Simulation summary

compound; space group; case; measured; method; result
MgZn5Se6; P3m1; +1.6% biaxial strain in the (10-10) plane, other dimensions held; -; DFT (LDA); mean in-plane stress σ_∥ (positive = tensile) 2.339 GPa
hexagonal YMn3Nb3Ge6; P6mm; (0001)-plane biaxial strain: +0.8%; -; MACE-MPA-0 (machine-learned potential); cell volume per atom 17.5 Å^3/atom
tetragonal BaCaSn2O6; P4/mmm; -; -; rigid-ion Morse (force field); cell volume per atom 13.5 Å^3/atom
Ge-II; -; -; -; DFT-r2SCAN; "DOS within ~0.2 eV of E_F 0.365 states/eV per atom; mean carrier speed at the Fermi energy 13.77 10⁵ m/s; energy difference ΔE with respect to the P63/mmc phase 350.9 meV atom⁻¹"
purple plague (AuAl2); -; under 5 GPa pressure; "AuAl2 (Fm-3m) at ambient pressure: a = 5.996 Å (287 K, specimen composition Al1.95Au, X-ray diffraction); AuAl2 (fcc, Fm-3m) at ambient pressure: density = 7.71 g/cm³ (X-ray density from lattice constant)"; DFT-PBEsol; "a-axis length 5.933 Å; crystal density 7.979 g cm⁻³; average nearest-neighbor distance ⟨d_NN⟩ 2.569 Å; min. Au–1NN distance 2.569 Å; maximum first-shell bond length around gold 2.569 Å; volume change -3.898 %"
orthorhombic MgCd3Se4; Amm2; uniaxially strained by -3% along [100]; -; DFT-PBE; cell volume per atom 28.8 Å^3/atom
AgGaTe2; Aem2; -; AgGaTe2 (I-42d): formation enthalpy = -140.2 kJ/mol; PET-OMat-S (machine-learned potential); formation energy from the elements -0.26 eV/atom
trigonal SrAs2O6; P-31m; keeping the CaAs2O6 lattice; -; DFT-PBE; "directionally averaged hole effective mass (harmonic mean) 2.764 m₀; Hill-averaged shear modulus G_H 70.35 GPa; Young's modulus (Voigt–Reuss–Hill average) 183.0 GPa; elastic constant C11 319.7 GPa; elastic constant C12 136.7 GPa"